Computed values

Within r2SCAN meta-GGA, SrNiPdGa in R3m is found to have an optical absorption per unit volume of a small spherical particle in water between 400 and 700 nm of 25 μm²/μm³ and an optical absorption per unit volume of a small spherical particle in water between 700 and 1350 nm of 6.1 μm²/μm³.
Mo3TaW4 in #47 was studied in r2SCAN meta-GGA, where its optical absorption per unit volume of a small spherical particle in water between 400 and 700 nm equals 10 μm²/μm³ and its optical absorption per unit volume of a small spherical particle in water between 700 and 1350 nm equals 4.3 μm²/μm³.
LaPdRhSb2 in #129 was studied in r2SCAN meta-GGA, where its optical absorption per unit volume of a small spherical particle in water between 400 and 700 nm equals 18 μm²/μm³ and its optical absorption per unit volume of a small spherical particle in water between 700 and 1350 nm equals 8.9 μm²/μm³.
Within r2SCAN meta-GGA, antiperovskite InMn3N in #221 is found to have an optical absorption per unit volume of a small spherical particle in water between 400 and 700 nm of 17 μm²/μm³ and an optical absorption per unit volume of a small spherical particle in water between 700 and 1350 nm of 8.0 μm²/μm³.